First-principles data

Compound & Symmetry & Case & Functional & Remark & Largest spin moment on one atom [μB] \\
\hline
MgMnAu2 & - & (110) film, about 9 Å thick, with Zn for the outermost Mg & HSE06 & - & 4.630 \\
monoclinic Ca2Cr2O5 & Cm & - & r2SCAN & not the ground state & 2.504 \\